First-principles data

Compound	Case	Method	Remark	Result
amorphous In-Zn oxide (In:Zn = 1:5)	metal atom (of those within 4 Å) whose 1s level changes most at an O vacancy (charge +2)	DFT-r2SCAN	such values missed their lab check; a learned potential made the glass; some sites aren't minima in HSE06; some sites include a lasting rearrangement of the glass	average magnitude of C_Q(⁶⁷Zn) over 24 such Zn sites 43.9 MHz; minimum absolute nuclear quadrupole coupling constant C_Q of zinc-67 among 24 sites where that atom is zinc 11.9 MHz; largest absolute ⁶⁷Zn quadrupole coupling constant C_Q among 24 sites occupied by Zn 58.7 MHz; 1σ dispersion in the magnitude of C_Q (e²qQ/h) for ⁶⁷Zn over 24 zinc sites 14.4 MHz; ⁶⁷Zn NQCC magnitude abs(C_Q), averaged over the 16 sites where it is bonded to 3 O 52.6 MHz; ⁶⁷Zn NQCC magnitude abs(C_Q), averaged over the 8 sites where it is bonded to 4 O 26.6 MHz
gas-phase abstraction Zr(N(CH3)2)4 + CH3 → Zr(CH3NCH2)(N(CH3)2)3 + CH4	-	ωB97M-V//ωB97X-D3(BJ)	this method missed its lab check on transition metals' reaction enthalpies	ΔH of reaction at 298 K -73.8 kJ/mol; ΔG of reaction at 100 °C and 1 bar -71.4 kJ/mol; ΔG of reaction at 200 °C and 1 bar -71.2 kJ/mol; ΔG of reaction at 300 °C and 1 bar -71.0 kJ/mol; ΔG of reaction at 400 °C and 1 bar -70.9 kJ/mol